DFT results

We ran TASK on the H interstitial near the amorphous Al$_{2}$O$_{3}$/bixbyite In$_{2}$O$_{3}$(001) interface (4.9 Å inside a-Al$_{2}$O$_{3}$ from interface 2, coordinated by 1 O (q = +1) or 2 Al (q = -1)) (remark: one site in one model; one charge is only metastable; the same calculation in HSE06 missed its lab check) and found that its transition level above valence band of bixbyite In2O3 (+1/0) is 4.62 eV and its transition level above valence band of bixbyite In2O3 (+1/-1) is 3.13 eV. We ran r2SCAN-D4//ωB97X-D3(BJ) on the gas-phase dissociative ionization e⁻ + ZnMe2(NCMe) → ZnMe2⁺ + MeCN + 2 e⁻ (NCMe: acetonitrile) (remark: not checked against measurements) and found that its thermochemical threshold energy at 0 K is 8.91 eV.